DFT results

In3GaAl2As6 [Pm]
functional: revPBE+D3(BJ)
remark: doubtful: it includes the strain energy of another functional's geometry
enthalpy of mixing ΔH_mix from the Pm end members In₂AlAs₃ and Ga₂AlAs₃: 13.43 meV atom⁻¹

InGaAlAs₃ [Pm]
functional: r²SCAN+D3(BJ)
remark: doubtful: it includes the strain energy of another functional's geometry
enthalpy of mixing ΔH_mix from the Pm end members In₂AlAs₃ and Ga₂AlAs₃: 10.49 meV atom⁻¹

InGa₃Al₂As₆ [Pm]
functional: r²SCAN+D3(BJ)
remark: doubtful: it includes the strain energy of another functional's geometry
enthalpy of mixing ΔH_mix from the Pm end members In₂AlAs₃ and Ga₂AlAs₃: 11.36 meV atom⁻¹